r2SCAN meta-GGA run on α-Al₂O₃ (space group R3̄c) finished: band-gap shift per unit pressure = 49.6 meV/GPa, calculated volume deformation potential of the band gap a_V = -12.7 eV, calculated direct-gap volume deformation potential a_V = -12.7 eV, bulk modulus of elasticity = 256 GPa; vs experimental value: bulk modulus = 252 GPa (corundum)
r2SCAN meta-GGA run on monoclinic SrIrO₃ finished: saturation magnetization = 0.18 T, degree of spin polarisation at the Fermi energy = -79 %
r2SCAN+rVV10 run on BaAg₂SnTeSe₃ (space group P1) finished: C11 = 48.7 GPa, C12 = 24.2 GPa, C13 = 26.0 GPa, C22 = 45.6 GPa, C23 = 24.0 GPa, C33 = 65.5 GPa
r2SCAN meta-GGA run on Zn₃GaRhO₆ (space group R3m) finished: VB1–VB2 splitting = 0.88 eV
r2SCAN meta-GGA run on La8Co2N (space group C2/m) finished: (ρλ)_max (worst transport axis) = 39.1 ×10⁻¹⁶ Ω m², transport spin polarization = 11 %
r2SCAN shifted to the HSE06 gap run on Li₄Ca₂ThAs₄ (space group Immm) finished: refractive index n (λ → ∞) = 3.25, electronic contribution to the dielectric constant = 10.5, RI at 589 nm = 3.71, birefringence in the long-wavelength limit = 0.294, Δn at 589 nm = 0.406, lowest photon energy with direct absorption coefficient α_dir ≥ 1 μm⁻¹ = 0.99 eV
r2SCAN+rVV10 run on Ba₅InTe₆ (space group C2/m) finished: ⟨q_Bader⟩(Ba) = 1.40 e, ⟨q_Bader⟩(In) = 0.74 e, ⟨q_Bader⟩(Te) = -1.29 e
r2SCAN+rVV10 run on LiNbCl₆ (space group R3̄) finished: VB1–VB2 splitting = 0.00 eV
r2SCAN+U run on Pr2NiO4 (space group Cmce) finished: maximum atomic-sphere spin moment excluding 4f moments = 1.61 μ_B, mean spin splitting ⟨ΔE_s⟩ of the filled bands (topmost 1 eV) = 0.015 eV, avg. spin splitting (CBM to CBM + 1 eV) = 0.024 eV, ΔE (lowest non-altermagnetic order minus lowest altermagnetic order) = -0.1 meV per magnetic atom
r2SCAN meta-GGA run on SrIrGaSn (space group R3m) finished: absolute value of eQV_zz/h at the gallium nucleus = 54.1 MHz, highest-frequency Ga NQR line = 27.1 MHz, main component V_zz of the EFG tensor at Sn = 3.69 ×10²¹ V/m², asymmetry parameter η of the Sn EFG tensor = 0.00
r2SCAN+rVV10 run on C4H10CaN2O5 (space group P-1) finished: 1s-projected electron count per H site in the occupied bands = 0.5, occupied H 1s band centre relative to the VBM = -5.46 eV
r2SCAN meta-GGA run on Hf₆RuSb₂ (space group P6̄2m) (remark: metallic, and in good metals electrons carry most of the heat) finished: Pugh's ratio B/G = 2.01, longitudinal wave speed c_L = 4.22 km s⁻¹, transverse sound velocity = 2.31 km s⁻¹, average sound speed v_avg = 2.57 km s⁻¹, Debye temperature (Θ_D) = 278 K, κ_L,min = 0.65 W m-1 K-1
r2SCAN+rVV10 run on Rb₂NbI₄Cl₂ (space group C2/m) finished: CBM effective mass = 3.90 m₀
r2SCAN meta-GGA run on Hf₂ZnAl₂ (space group C2/m) finished: 5d-projected electron count per Hf site in the occupied bands = 3.2, hafnium 5d band centre (filled states only, Fermi level at zero) = -1.84 eV, 3d-projected electron count per Zn site in the occupied bands = 9.9, zinc 3d band centre (filled states only, Fermi level at zero) = -7.72 eV, 3p-projected electron count per Al site in the occupied bands = 2.6, aluminum 3p band centre (filled states only, Fermi level at zero) = -2.90 eV
r2SCAN meta-GGA run on VPtSi (space group Pnma) finished: ⟨q_Bader⟩(V) = 1.15 e, ⟨q_Bader⟩(Pt) = -1.78 e, ⟨q_Bader⟩(Si) = 0.63 e
r2SCAN meta-GGA run on Y₂IrGe (space group P2₁/m) finished: atomic volume = 22 Å3/atom
r2SCAN meta-GGA run on Ti₃VNi₂ (space group Pmma) finished: plasma frequency = 2.08 eV, v_F,rms = 1.64 ×10⁵ m/s, product of resistivity and mean free path = 20.8 ×10⁻¹⁶ Ω m², min. plasma freq. = 1.82 eV, largest principal plasma frequency = 2.35 eV, ρ × λ (best axis) = 16.3 ×10⁻¹⁶ Ω m²
r2SCAN meta-GGA run on WMo₂MnB₄ (space group Amm2) finished: bare conduction-electron plasma energy E_p = 4.70 eV, minimum principal-axis bare plasma energy ħω_p,min = 4.48 eV, plasmonic figure of merit −ε′/ε″ at 633 nm = 0.00, solar absorptance at zero transmittance = 39 %, T_lum (film thickness 10 nm) = 18 %, hyperbolic spectral bandwidth Δ(ħω) = 0.00 eV
r2SCAN meta-GGA run on Fe₆NiGaN₂ (space group Fm3̄m) finished: 3d-projected electron count per Fe site in the occupied bands = 6.6, iron 3d band centre (filled states only, Fermi level at zero) = -2.83 eV, 3d-projected electron count per Ni site in the occupied bands = 8.8, nickel 3d band centre (filled states only, Fermi level at zero) = -1.98 eV, 4s-projected electron count per Ga site in the occupied bands = 1.3, gallium 4s band centre (filled states only, Fermi level at zero) = -7.95 eV
r2SCAN meta-GGA run on Y₂Cu₃In (space group Fmmm) finished: DOS at E_F = 0.73 per eV per atom
r2SCAN meta-GGA run on La₃ScAl₈ (space group P3m1) finished: heat of formation = -0.5 eV/atom
r2SCAN+U run on Ra₂FeSbO₆ (space group Fm3̄m) finished: nearest-neighbour bond length d(Sb–O) = 2.02 Å, nearest-neighbour bond length d(Fe–O) = 2.09 Å, nearest-neighbour bond length d(Ra–O) = 2.91 Å
r2SCAN+U run on Ni₃Mn₂Cr(PO₄)₆ (space group P1) finished: local magnetic moment on Cr = 1.80 μ_B
r2SCAN meta-GGA run on SrPd₄Ga₂Al (space group R3̄m) finished: R at λ = 450 nm = 47 %, R at λ = 550 nm = 62 %, R at λ = 633 nm = 73 %, R at λ = 650 nm = 74 %